{"formula": "Σ9(221) boundary between two fcc Ir grains tilted symmetrically about [1-10]", "xc": "r2SCAN", "closest Ir-Ir approach [Å]": 2.56}